DFT results

SOGGA predicts that TiPtNi3Si3 (Cmm2) (remark: doubtful: it includes the strain energy of another functional's geometry) has an enthalpy of formation of -0.55 eV atom⁻¹.
HSE03+SOC gives Al2NiTa (P4/mmm) a computed E_gap of 0.00 eV.
CHGNet 0.3.0 (machine-learned potential) predicts that the (1 0 0) Cr2ReO6 surface (P42/mnm) (9.0 Å film) has a surface energy of 0.77 J m-2.
HSE06 gives a sheet of Pt3TeS4Se (remark: doubtful) a CBM depth below vacuum of 3.73 eV.